Simulation summary

formula  symmetry  system  functional  calculated band gap [eV]
trigonal La₂YO₃  P3̄m1  biaxial ε∥ = +1.2%, (0001) plane  HSE06  0.00